DFT results

compound	space group	functional	remark	formation energy per atom [eV/atom]
Al2 Hg1 Se2 Te2	C2	PET-OMat-S (machine-learned potential)	-	-0.54
Ir1 Pb1 Rh1 Ti1	I-4m2	PBEsol	-	-0.34
In4BAs5	Imm2	PBEsol	-	-0.03
S2 Sb1 Sc1 Te1	Cm	HSE06+D3(BJ)	-	-1.17
La1 Si3 Zn1	I-4m2	LDA	-	-0.26
Al2 As2 Bi1 Ga1	Cm	PET-OMat-S (machine-learned potential)	-	-0.22
Mg1 S2 Zn1	Cm	BEEF-vdW	-	-1.20
Au1 La1 O3	Ama2	LDA	-	-2.25
Si1 Y3	Pm-3m	HSE06	doubtful: it includes the strain energy of another functional's geometry	-0.20
Al1 La1 Lu1 O6 Y1	R3	SevenNet-l3i5 (machine-learned potential)	-	-3.37
Ag1 Au5 Ca2 Ga4	Immm	PBEsol	-	-0.46
P1 Ti1 V1	Pmmn	PBEsol	-	-1.13